Simulation summary

formula & symmetry & case & functional & remark & result \\
\hline
zinc-blende SiGe & F-43m & Hg on Si's site, an ordered alloy, charge +1, spin 3/2, about Td symmetry, nucleus: Si with 4 Ge at 2.40 Å, 6.8 Å from the atom with the most spin, mean of 12 alike, the higher in isotropic coupling's size of 2 such & HSE & the ground state is unsure; probably depends on the cell's size; sensitive to the k-mesh; the isotropic part lacks core polarization & isotropic ²⁹Si hyperfine parameter A_iso 1.12 MHz; anisotropic HF interaction constant b for ²⁹Si (defined by A∥ = a + 2b) -0.18 MHz \\
cubic diamond (carbon) & - & substitutional Nb dopant (NbC), net spin moment: 1 μB for charge 0, 2 μB for charge -1 & r²SCAN & this method missed its lab check & (0/1-) charge transition level above the VBM 3.08 eV; (0/1-) charge transition level below the CBM 1.28 eV \\
HCl adsorbed on the Al/Cu-terminated (001) surface of η2-CuAl, indexed with b < c < a & - & - & detailed balance with unit sticking on optB88-vdW//rev-vdW-DF2 & the same calculation in rev-vdW-DF2 missed its lab check on binding energies & log10 of the thermal desorption rate constant k_des in s⁻¹ at 200 °C 10.8; log10 of the thermal desorption rate constant k_des in s⁻¹ at 300 °C 11.4; log10 of the thermal desorption rate constant k_des in s⁻¹ at 400 °C 11.8 \\
a shorted capacitor of polar (Pca21) HfO2 (111) between Ru(0001) electrodes & - & 6 cation planes thick, hcp Ru strained to fit the film, abrupt single-domain model, polarization counted from cubic fluorite, with 1/2 H added for each outermost cation at its top interface, polarized toward the top interface & r2SCAN+rVV10 & not checked against measurements & Δ(E_CBM − EF) at the top interface relative to the stoichiometric termination -0.10 eV \\
non-crystalline In–Ga–Zn oxide with [In]:[Ga]:[Zn] = 3:1:1 & - & O atom (bonded to 3 In; to 4 In without the defect; 3.31 Å from the defect) at an O vacancy with one H 2.7 Å away (charge -1; as H on metal; the missing O was bonded to 4 In; the metals nearest to the vacant site are In at 1.9 Å, In at 2.3 Å, In at 2.6 Å, In at 2.7 Å and In at 2.8 Å) & LAK on r2SCAN geometries & such values missed their lab check; a learned potential made the glass; it may ionize in a larger cell; metals trap two of the electrons, and in HSE06 such forms are almost never as stable as charge +1 & NQCC C_Q for ¹⁷O 3.75 MHz \\
antipolar orthorhombic (Pbca) Hf0.5Zr0.5O2 & - & clamped to the polar phase's (101) plane at -2% biaxial strain, in its own lowest orientation, one quasi-random Hf16Zr16O64 cell & r2SCAN+rVV10 & not checked against measurements & calculated energy band gap 4.55 eV \\
zirconium disilicide & Cmcm & F at a vacancy trap on the Si sublattice, lowest-energy Si site, F coordinated by 2 Zr and 3 Si, vacancy formation energy included, F from HF releasing H2, Si referenced to the pure element & r²SCAN & not checked against measurements & E_sol (no ZPE) 0.84 eV; ZPE-corrected solution energy 0.77 eV \\
OH-terminated amorphous Al2O3 (7.2 OH nm⁻²) & - & C atom (bonded to H, 2 C and Mg; one of 2 alike) of adsorbed MgCp2 (with a ligand detached from its metal), 0.90 nm⁻² coverage & r2SCAN+rVV10 & one small patch, and a learned potential made the glass; the surface is metastable, as it has a lower form; partly dissociated, with a bond stretched by over 18%; a bond of the surface opens & length of the C–H bond 1.08 Å; minimum C–C bond length 1.41 Å; longest C-C bond distance 1.44 Å; length of the C–Mg bond 2.47 Å; Δz above the uppermost heavy atom of the adsorbate-free surface 0.3 Å \\
ZnO(0001) (wurtzite, hydroxylated, 5.6 bridging OH/nm²) & - & surface O atom (bonded to H and 2 Zn; donating an H bond to O; 0.1 Å above the adsorbate-free surface's top heavy atom) beside intact adsorbed H2O, 0.92 nm⁻² coverage & r2SCAN on r2SCAN+rVV10 geometries & the slab has an unscreened polarization field; a bond of the surface opens & Q_Bader of O (ground state) -1.27 e; Bader charge of O with the core hole (hole charge included) -0.82 e \\
tungsten carbide & P-6m2 & La diffusion by exchange with a vacancy, substituting for W, as a complex with a vacant W site & RPBE on r2SCAN geometries & not checked against measurements; may not be converged with the cell's size & impurity–vacancy binding energy (positive if attractive) 2.58 eV \\
a-SiO2 surface at a coverage of 4.1 F nm⁻² & - & etch step (*O)3SiF + ClF3(g) → (*O)2SiF2 + *OClF2 (ClF3 breaking the Si-O back bond), Si center, neighbors before reaction F (1.56 Å), O (1.61 Å), O (1.62 Å) and O (1.64 Å), scission of the 1.64 Å bond, 1.45 nm² cell & transition-state theory on r2SCAN+rVV10 & this method missed its lab check on barriers; a lower path may exist; one patch of a glass that a learned potential made; one site of one small amorphous model; the surface is metastable, as it has a lower form & common logarithm of the rate in s⁻¹ per empty site for crossing the barrier from the gas at 1 Torr and 25 °C -5.2; common logarithm of the rate in s⁻¹ per empty site for crossing the barrier from the gas at 1 Torr and 250 °C -2.8; common logarithm of the rate in s⁻¹ per empty site for crossing the barrier from the gas at 1 Torr and 600 °C -1.3; log₁₀[k(25 °C)/s⁻¹] for reaction from the adsorbed complex -2.3; log₁₀[k(250 °C)/s⁻¹] for reaction from the adsorbed complex 3.6; log₁₀[k(600 °C)/s⁻¹] for reaction from the adsorbed complex 6.8 \\
monoclinic zirconia & - & Bi replacing Zr (BiZr), net spin moment: 1 μB for charge 0, 0 μB for charge -1 & HSE & one charge is never the lowest (negative U); the host also self-traps holes; such energies were too low in their lab check & vertical luminescence energy for valence-band hole capture, initial defect charge -1 1.00 eV; vertical photoionization energy for hole emission from charge state 0 2.79 eV \\
clean monoclinic HfO2(001) surface & - & O atom (bonded to H and O, and to Hf of the surface) of intact adsorbed H2O2, 0.95 nm⁻² coverage & r2SCAN ΔSCF on r2SCAN+rVV10 geometries & its lab check passed, but had no case like this; the surface is metastable, as it has a lower form; at best metastable, as a reacted form is lower; a bond of the surface opens & O 1s core-level shift excluding final-state screening, relative to the same line of the substrate 3.75 eV \\
non-crystalline In–Ga–Zn oxide with [In]:[Ga]:[Zn] = 5:1:3 & - & O atom (bonded to 1 In and 3 Zn; 2.91 Å from the defect) at interstitial H (charge -1; as a hydroxyl; nearest metals Zn at 2.5 Å, Zn at 2.8 Å, In at 2.8 Å, In at 2.8 Å and Zn at 2.8 Å) & r²SCAN & such values missed their lab check; a learned potential made the glass; it may ionize in a larger cell; metals trap two of the electrons, and in HSE06 such forms are almost never as stable as charge +1; includes a lasting rearrangement of the glass & NQCC C_Q for ¹⁷O 1.90 MHz; EFG asymmetry parameter η 0.43 \\
splitting of adsorbed H2 into 2 adsorbed hydrogen atoms on the rhodium (111) surface carrying 7.9 NH species per square nanometer & - & surface cell area 1.01 nm² & rev-vdW-DF2 & not checked against measurements & ΔrE for separately adsorbed species -0.04 eV \\
ordered Hf0.5Zr0.5O2 & Pc & Al–F defect pair (AlZr–FO), polar orthorhombic phase, Hf and Zr in alternate (001) planes, charge -2, on the O site with 2 Zr at 2.04 to 2.16 Å and 1 Hf at 2.13 Å, atom: Zr with 6 O at 2.07 to 2.51 Å and 1 F at 2.47 Å, 2.5 Å from the defect & r2SCAN ΔSCF & such values missed their lab check, which had only other elements & ΔEB(Zr 3d) relative to the perfect crystal -2.26 eV; Zr 3d BE shift due to initial-state effects, relative to the perfect lattice -1.22 eV; final-state contribution to the Zr 3d core-level shift relative to the perfect crystal -1.04 eV \\
oxidation by aqueous H2SO5 of the Si–Si bond in silicon modeled as a SiH2(SiH3)–SiH3 cluster & - & +3 explicit H2O, [preassociated etchant] = 1 M, one-step oxidation & r2SCAN-D4/SMD//B3LYP-D4 & this method missed its lab check; the change with temperature is unreliable; another saddle is lower in this method & log10 of the Eyring rate constant per bond (s⁻¹) at 80 °C and 1 M preassociated etchant -1.9; log10 of the Eyring rate constant per bond (s⁻¹) at 130 °C and 1 M preassociated etchant -1.2 \\
MgO & Fm-3m & Na on Mg's site next to Ti on Mg's site, in its lowest form at each charge & HSE & not checked against measurements & minimum principal component of the elastic dipole tensor, charge state +1, Fermi level at the valence band maximum (positive for expansion) 4.3 eV; middle principal elastic dipole moment at charge +1, Fermi level at VBM (sign convention: positive expands the crystal) 6.2 eV; largest principal value of the elastic dipole tensor in charge state +1 with the Fermi level at the VBM (positive for lattice expansion) 6.5 eV \\
amorphous solid Ta48Ti12N40 & - & generated by melt quenching & r2SCAN on PBEsol geometries & one sample is partly crystalline; a learned potential made the glass & N(EF) 0.40 states/(eV atom) \\
the intermediate in the aqueous cleavage of the Y-O bond of YCl2(H2O)-OY(OH)2(H2O) (a cluster model of Y2O3) by F⁻ & - & 3 further explicit waters, etchant at 1 mol/L, a path on which the metal first binds the new group; at this point: with the bond whole and a new group other than water on the metal & ωB97M-V/SMD//B3LYP-D4 & - & Y-F Wiberg bond order (new bond) 0.60 \\
subsurface interstitial N under the Ru(10-11) surface & - & the most weakly bound atom of an adsorbed layer of 4.5 N atoms/nm² (3 per cell), with the others left on the surface, most stable site 2.15 to 4.3 Å deep & rev-vdW-DF2 & - & largest N-induced displacement of a host atom (all N atoms in the cell combined) 0.19 Å; host deformation energy E_def (per cell, all N atoms combined) 1.04 eV \\
otherwise clean (10-10)-oriented InN surface & - & reaction C2H5* + H* → C2H6(g) (recombinative desorption) at two bonded surface atoms (In-C2H5 and N-H), 1.61 nm² surface cell & r2SCAN+rVV10 & - & Bader charge of reacting In (TS) 1.54 e; Bader charge of reacting N (TS) -1.50 e; Bader charge of reacting H (TS) 0.34 e; Bader charge of reacting C (TS) -0.35 e \\
CH2CHCHC(ads) on HfSi(210) (Si-term., b < c < a) & - & - & RPBE//rev-vdW-DF2 & the same calculation in rev-vdW-DF2 missed its lab check & formation energy with CH4(g) and H2(g) as reference states 5.22 eV \\
amorphous indium zinc oxide with an atomic In:Zn ratio of 1:1 & - & In atom (neighbours O at 2.12, 2.43 and 2.45 Å; H at 1.76 Å; nearest metal Zn at 3.09 Å; 1.69 Å from the defect) with the most spin in its sphere at an O vacancy with one H 2.7 Å away (charge 0; as H on metal; the missing O was bonded to 2 In and 1 Zn; the metals nearest to the vacant site are In at 1.7 Å, Zn at 2.1 Å, In at 2.2 Å, In at 3.1 Å and Zn at 3.7 Å) & HSE06 on r2SCAN geometries & a learned potential made the glass; this form is never the stable one in HSE06 & s-like net spin within the atom's PAW radius 0.084 electrons; p contribution to the atom's net spin in its projector augmented-wave (PAW) sphere 0.129 electrons; nd↑ − nd↓ in the atom's PAW sphere 0.005 electrons \\